Computed values

Q: What does ωB97M-V//ωB97X-D3(BJ) give for NbCl₄⁺ formation via neutral loss of CF₃ from Nb(CF₃)Cl₄⁺ in the gas phase (remark: not checked against measurements)?
A: The dissociation energy at 0 K is 0.21 eV.

Q: What does r2SCAN+rVV10 give for the band of the O-H stretch of OH bonded to Ga and In (one mode per cell) at the reacting site after the step O-H* + O-SiH2(NHtBu)* → (O)2SiH2* + tBuNH2 (earlier: SiH2(NHtBu)2 binds at O-H and loses NHtBu as tBuNH2) on amorphous InGaZnO4 with 6.9 OH per nm² (1.2 nm² cell) (remark: not checked against measurements; one small patch, and a learned potential made the glass; the product may have lower forms)?
A: The infrared intensity (per cell, field normal to the surface) is 4.6 km/mol.

Task: estimate the TASK result for O-deficient site (V_O) with added S close to the a-La₂O₃/a-SiO₂ interface (depth in a-La₂O₃ = 0.5 Å, relative to interface 1) (remark: one site in one model; the glass itself may hold the carrier; includes a wider rearrangement of the stack; the same calculation in HSE06 missed its lab check).
Answer: transition level above valence band of amorphous La2O3 (+2/0) 0.85 eV

Q: What does r2SCAN on HSE06 geometries give for a complex of Sc replacing Hf and C replacing O (ScHf–CO) in HZO (Pc) (polar orthorhombic phase, Hf and Zr in alternate (001) planes, charge +2, spin 1/2, on the O site with 1 Hf and 2 Zr at a mean 2.11 Å, about C1 symmetry, nucleus: Sc with 6 O at 2.04 to 2.17 Å and 1 C at 2.26 Å, part of the defect, 2.26 Å from the atom with the most spin) (remark: not checked against measurements)?
A: The quadrupole coupling eQVzz/h of ⁴⁵Sc is 20.8 MHz.

Task: estimate the harmonic transition-state theory on RPBE//rev-vdW-DF2 result for RhCl(PF₃)₂(ads) → RhCl(PF₃)(ads) + PF₃(ads) on Rh(100) (remark: it probably has a faster way to split).
Answer: log10 of the backward rate constant in s⁻¹ (300 °C, per site at unit coverages) 7.5 and log10 of the reaction probability per collision from the gas (300 °C) 0.0

Q: What does RPBE + harmonic transition-state theory on rescaled rev-vdW-DF2 geometries and vibrations give for near-surface B out-diffusion in Ru(10-11) (θ_B = 1.5 nm⁻², IS: lowest subsurface minimum at depth ≤ 2.15 Å, FS: lowest on-surface minimum) (remark: not checked against measurements; a host atom moved far off its site)?
A: The log10 of the rate constant in s⁻¹ (200 °C) is 8.4, the log10 of the rate constant in s⁻¹ (300 °C) is 9.2 and the log10 of the rate constant in s⁻¹ (400 °C) is 9.8.

Q: What does r2SCAN give for Mo interstitial in a-As₂Se₃ (net charge +1, Fermi energy at midgap, cell average over ground-state sites) (remark: not checked against measurements; a learned potential made the glass; the guest binds to a flaw of the glass in some cells)?
A: The solution energy (against bulk Mo) is -0.16 eV and the solution energy (against a free Mo atom) is -5.77 eV.

Q: What does binary-encounter-Bethe (BEB) theory on G0W0 levels//ωB97X-D3(BJ) give for gaseous Ni(CO)(N2) (name: carbonyl(dinitrogen)nickel) (remark: not checked against measurements)?
A: The total electron-impact ionization cross section at 8 eV is 0.132 Å², the total electron-impact ionization cross section at 10 eV is 0.743 Å², the total electron-impact ionization cross section at 12 eV is 1.32 Å², the total electron-impact ionization cross section at 15 eV is 2.05 Å², the total electron-impact ionization cross section at 20 eV is 3.70 Å² and the total electron-impact ionization cross section at 30 eV is 6.66 Å².

Task: estimate the r2SCAN result for the recoil ejection of ZrF2 from the surface of fluorinated monoclinic ZrO2(001), with 7.5 bridging F per nm² (kick along the outward normal to the group ZrF2 as a whole with ligands that it shared with its neighbours, which has 4 Zr-O and 2 F-Zr bonds to the surface and whose Zr lies 1.14 Å below the highest atom, 1.07 nm² cell at 0 K).
Answer: mean Bader charge of the Zr bonded to it (before the kick) 2.69 e

Q: What does PBEsol give for the band of the Si-O stretch of OH bonded to Si and Zn (one mode per cell) at the reacting site before the step Zn-O-H* + Hf(NMe2)4 → Zn-O-Hf(NMe2)3* + HNMe2 (earlier: ZnMe2 binds at O-H and loses Me as CH4, then H2O replaces the grafted group's Me with OH, releasing CH4) on α-cristobalite SiO2(101) with 4.9 single silanols per nm² (1.6 nm² cell) (remark: not checked against measurements; rough, from few k-points)?
A: The infrared intensity (per cell, summed over both in-plane directions) is 170 km/mol.

Q: What does HSE06 on r2SCAN geometries give for an O atom (bonded to 4 Ga at 1.97 to 2.06 Å) in amorphous oxide of In and Ga in the atomic ratio 1:2 (quenched, defect-free, sample ID 5) (remark: such values missed their lab check; a learned potential made the glass)?
A: The quadrupole coupling C_Q of ¹⁷O is 2.28 MHz.

Task: estimate the r2SCAN result for an O atom (bonded to 3 In and 1 Zn; 2.63 Å from the defect) at an O vacancy holding two H (charge 0; as two H on metals; the missing O was bonded to 2 In and 2 Zn; nearest metals Zn at 2.0 Å, In at 2.1 Å, Zn at 2.5 Å, In at 2.7 Å and In at 3.4 Å) in amorphous In-Zn oxide (In:Zn = 1:1) (remark: such values missed their lab check; a learned potential made the glass; the structure isn't a minimum in HSE06).
Answer: quadrupole coupling C_Q of ¹⁷O -1.48 MHz and field-gradient asymmetry η 0.74

Q: What does RPBE give for diffusion of the interstitial C along the coincidence interface of Al3Sc(111) with Ta-terminated WC-type TaN(0001) (surface cell ratio 1:4, misorientation 0°, ε1 = -1.6% and ε2 = -1.6% in TaN) (remark: the same calculation in r2SCAN missed its lab check; an idealized interface)?
A: The migration barrier (along [10-1]) is 1.75 eV, the migration barrier (along [-12-1]) is 1.75 eV, the migration barrier in the easiest direction minus the bulk's is -0.01 eV and the migration barrier in the easiest direction minus the bulk's, plus the segregation energy is -0.61 eV.

Q: What does rev-vdW-DF2 give for the band of the symmetric N-C stretch of CH3 bonded to N (one mode per cell) at the reacting site after the step N-H* + Mo(NtBu)2(NMe2)2 → N-Mo(NtBu)2(NMe2)* + HNMe2 on (0001) surface of β-Si₃N₄ bearing 6.0 NH₂ and 6.0 NH per square nanometer (cell covering 1.5 square nanometres) (remark: the product may have lower forms)?
A: The mean length of the stretching bonds is 1.454 Å.

Task: estimate the r2SCAN+rVV10//rev-vdW-DF2 result for SiCl₄ on the Si-terminated (10-12) surface of TaSi₂ precovered with 15.7 F/nm² (1.53 nm² of surface per periodic cell) (remark: the same calculation in rev-vdW-DF2 missed its lab check on clean surfaces; the surface itself rearranges; the layer rearranges into a lower form than its reference; the layer has a lower arrangement that the search missed; the search may have missed a lower arrangement of the layer; may include a further rebuilding of the surface).
Answer: adsorption energy (negative if bound) -0.33 eV and change in adsorption energy from the clean surface (positive if weaker) 0.09 eV

Q: What does r2SCAN on HSE06 geometries give for a complex of W replacing Hf and Ca replacing Hf (WHf–CaHf) in monoclinic hafnium dioxide (charge -1, spin 1/2, about C1 symmetry, nucleus: O with 1 W at 1.91 Å, 1 Hf at 2.03 Å and 1 Ca at 2.22 Å, 1.91 Å from the atom with the most spin)?
A: The net spin on the atom (in its Voronoi cell) is 0.024 electrons.

Q: What does BEEF-vdW on rev-vdW-DF2 geometries give for an ordered monolayer of the carboxylic acid C11H5F17O2 (R-COOH → RCOO* + ½ H2, R = 1H,1H,2H,2H-perfluorodecyl) on bare Cu(110) (2.79 molecules per nm², 1 per cell) (remark: not checked against measurements; a thicker slab binds a little more weakly)?
A: The reaction energy per molecule (from the uncoated surface and the gas, negative if favourable) is -1.59 eV.

Task: estimate the r2SCAN+rVV10 with HSE06 band edges result for Bi replacing S (BiS) in wurtzite cadmium(II) sulfide (P6₃mc) (remark: a further charge may be stable; this method missed its lab check).
Answer: highest stable charge 3 e and lowest stable charge -1 e

Task: estimate the PBEsol on HSE06 geometries result for a complex of Sb replacing Sn and Al replacing Sn (SbSn–AlSn) in cassiterite (stannic oxide) (charge +1, spin 1/2, about C1 symmetry, nucleus: Sn with 6 O at 2.03 to 2.22 Å, 2.22 Å from the atom with the most spin, the higher in isotropic coupling's size of 2 such) (remark: the isotropic part lacks core polarization).
Answer: isotropic ¹¹⁹Sn hyperfine coupling a 140 MHz and axial ¹¹⁹Sn hyperfine coupling b (A∥ = a + 2b) 4.34 MHz

Q: What does PBEsol on HSE06 geometries give for B on N's site in BN (F-43m) (charge 0, spin 1, about Cs symmetry, nucleus: B with 4 N at 1.56 to 1.57 Å, 3.97 Å from the atom with the most spin, mean of 4 alike) (remark: the ground state is unsure)?
A: The isotropic ¹¹B hyperfine coupling a is 4.46 MHz, the axial ¹¹B hyperfine coupling b (A∥ = a + 2b) is 1.12 MHz, the quadrupole coupling eQVzz/h of ¹¹B is 0.14 MHz and the net spin on the atom (in its Voronoi cell) is 0.015 electrons.

Q: What does ωB97M-V/SMD//B3LYP-D4 give for the 1st intermediate of aq. Si-O cleavage by H₃PO₄ (SiF₃-OSiH₃, cluster model for SiO₂) (2 further explicit waters, etchant at 1 mol/L, associative path; at this point: adduct)?
A: The Si-O Wiberg bond order (bond to the leaving group) is 0.70, the intrinsic atomic orbital charge on the central Si is 2.02 e and the intrinsic atomic orbital charge on the leaving O is -1.03 e.

Task: estimate the RPBE//rev-vdW-DF2 result for Si₂H₆/PF₃-covered δ-Ni₂Si(100) (b < a < c, Ni-terminated, 2.9 PF₃/nm²) (1.05 nm² of surface per periodic cell) (remark: the same calculation in rev-vdW-DF2 missed its lab check on clean surfaces; the layer rearranges into a higher form than its reference, and a lower one may exist; it may split as it lands).
Answer: adsorption energy (negative if bound) -1.46 eV and change in adsorption energy from the clean surface (positive if weaker) 0.59 eV

Task: estimate the r2SCAN result for an O vacancy with added H near the interface of orthorhombic Hf0.5Zr0.5O2(100) on amorphous SiO2 (0.6 Å into the amorphous SiO2 from interface 1) (remark: one site in one model; the passivant doesn't stay bonded at the defect; this method missed its lab check).
Answer: O-H bond length (charge state +3) 0.973 Å, harmonic O-H stretch wavenumber (charge state +3) 3639 cm-1, anharmonic O-H stretch wavenumber (charge state +3) 3457 cm-1, harmonic O-D stretch wavenumber (charge state +3) 2649 cm-1 and anharmonic O-D stretch wavenumber (charge state +3) 2552 cm-1

Q: What does LC-ωPBE-D3(BJ)/SMD//B3LYP-D4 give for the reaction in which peracetic acid oxidizes the Si–Sn bond of the SiGeSn model cluster SiH₃–SnH₃ in water (concerted oxidation pathway, an alternative to the lowest one located, 3 additional explicit waters, etchant concentration 1 mol/L) (remark: this method missed its lab check)?
A: The Gibbs energy barrier at 25 °C (largest rise from the reactants or any minimum reached first) is 122.1 kJ/mol.

Q: What does RPBE give for O hopping along the Rh/TiN coincidence interface (Rh(111) ∥ TiN(111), N-terminated) (surface cell ratio 16:13, misorientation 13.9°, ε1 = -0.4% and ε2 = -0.4% in TiN) (remark: the same calculation in r2SCAN missed its lab check; an idealized interface; metastable, as the host can rebuild around the defect)?
A: The segregation energy from its most stable site in bulk Rh (negative if bound) is -1.31 eV.

Q: What does RPBE give for Bi at the Cu(111)/Ta-terminated rock-salt TaN(111) coincidence interface (one solute atom per 0.72 nm², with TaN strained -2.3% and -2.3% to fit a 13:9 surface-cell match at 13.9° rotation) (remark: not checked against measurements; an idealized interface, with no sites tried inside the TaN; the partner has distorted)?
A: The segregation energy from a substitutional site in bulk Cu (negative if bound) (most stable site) is -0.56 eV.

Task: estimate the r2SCAN with a full core hole result for an O atom (neighbours In at 2.18 Å (which has 6 O), In at 2.23 Å (5 O), In at 2.28 Å (6 O), In at 2.29 Å (6 O)) in amorphous oxide of In and Zn in the atomic ratio 5:1 (pristine, quenched model 5, 1 eV broadening, energies calibrated against the measured ZnO peak) (remark: not checked against measurements; a learned potential made the glass).
Answer: peak cross-section of the O K-edge absorption (1st of 3 peaks) 1.09 Mb, peak cross-section of the O K-edge absorption (2nd of 3 peaks) 0.72 Mb and peak cross-section of the O K-edge absorption (3rd of 3 peaks) 0.38 Mb

Task: estimate the r2SCAN+rVV10//rev-vdW-DF2 result for the dissociation of adsorbed SiH₄ into adsorbed SiH₃ and H on I-precovered Mo(321) (6.3 I atoms per nm²) (1.11 nm² of surface per periodic cell) (remark: not checked against measurements; an adsorbed state may be short-lived; it may split as it lands).
Answer: reaction energy (each species adsorbed separately) -1.31 eV

Q: What does TASK on r2SCAN geometries give for Cu-substituted CdTe (F-43m, 3.12% Cu occupancy on the Cd site, 4.5×10²⁰ cm⁻³) (ordered doping with neutral centers, lattice parameters constrained to undoped r2SCAN+rVV10 values, excluding spin-orbit coupling) (remark: not checked against measurements)?
A: The mean energy of the minority-spin Cu d level in the valence band (above the valence band edge) is -0.18 eV, the bottom of the minority-spin Cu d level in the valence band (above the valence band edge) is -0.50 eV, the top of the minority-spin Cu d level in the valence band (above the valence band edge) is -0.09 eV, the filling of the minority-spin Cu d level in the valence band is 88 % and the share on Cu of the minority-spin Cu d level in the valence band is 35 %.

Task: estimate the ωB97M-V/C-PCM//B3LYP-D4 result for the aqueous cleavage of the Si-P bond of SiH2(OH)-PH2 (a cluster model of phosphorus-doped silicon) by water (helped by NH3) (1 M etchant, 3 more waters treated explicitly, associative channel) (remark: this method missed its lab check; the change with temperature is unreliable).
Answer: log10 of the Eyring rate per bond in s⁻¹ (80 °C, 1 mol/L of etchant) 3.7

Task: estimate the HSE06 on r2SCAN geometries result for Ni_In at the P core of the 90° Shockley partial dislocation in indium(III) phosphide (F-43m) (Burgers vector 1/6⟨112⟩, line along ⟨110⟩, glide plane (111), core structure: glide set, with the double-period reconstruction, one defect per 16.7 Å of line) (remark: the same calculation in r2SCAN missed its lab check in Si; includes the potential of a charged line, which depends on the cell).
Answer: binding energy to the dislocation (positive if they attract, charge -1) 0.71 eV

Q: What does PBEsol on HSE06 geometries give for Ni on Ge's site in rutile GeO2 (P42/mnm) (charge -2, spin 1, about D2h symmetry, nucleus: Ge with 6 O at 1.81 to 1.93 Å, 2.84 Å from the atom with the most spin, mean of 2 alike) (remark: the isotropic part lacks core polarization)?
A: The isotropic ⁷³Ge hyperfine coupling a is 3.87 MHz and the axial ⁷³Ge hyperfine coupling b (A∥ = a + 2b) is -0.05 MHz.